Simulation summary

compound	space group	system	method	remark	result	experiment
NiAgAl2	No. 160	under biaxial strain of +1.5% in the (0001) plane	PBE	-	V/N 15 Å3/atom	-
GeWO5	No. 107	-	LDA	-	ΔH_f -1.9 eV/atom	-
PbAl2CGe	No. 156	-	PBE	doubtful	average nearest-neighbor distance 2.362 Å; lattice parameter c 9.544 Å; ⟨d⟩ from the Pb site to its 15 NNs 3.491 Å	-
Ir3Pt	No. 221	-	r2SCAN	doubtful	average Fermi velocity 4.719 10⁵ m/s	-
WMo	No. 65	under biaxial strain of +1% in the (010) plane	PET-OMat-S (machine-learned potential)	without LO-TO splitting	ω_max(Γ) 234 cm-1	-
W2Mo2Se3Te5	No. 6	(001) in-plane biaxial strain of +1.5%, no out-of-plane cell relaxation	PBE+D3(BJ)	-	electronic density of states near the Fermi level (within about 0.4 eV) 0.317 states/eV per atom; E_strained − E_unstrained 6.311 meV per atom; direction-averaged in-plane stress σ_ip (positive for tension) 2.850 GPa	-
Al4TeSeS2	No. 156	-	PET-OMAD-S+D3(BJ) (machine-learned potential)	-	V/N 23 Å3/atom	-
Nb2TiVO8	Cm	-1.5% uniaxial strain along [010]	PBEsol	-	cell parameter a 12.35 Å; b-axis lattice constant 3.841 Å; lattice parameter c 6.605 Å; ρ 4.574 g/cm³; average nearest-neighbor distance 1.886 Å; shortest bond length from V to its first coordination sphere 1.852 Å	-
Ga5AlP4As2	No. 156	-0.8% strain applied along the [11-20] axis	HSE06@PBE	-	calculated min. direct gap 1.539 eV	-
BiSeCl	No. 62	at 1.5 GPa	r2SCAN	-	calculated band gap E_g 1.9 eV	-
MgCu2-type LaAl2	-	-	PBEsol	-	electronic density of states near the Fermi level (within about 0.2 eV) 0.641 states/eV per atom; melting point 1668 K	melting point = 1697 K
BaSnO2S	No. 123	-	CHGNet 0.3.0 (machine-learned potential)	-	V/N 19 Å3/atom	-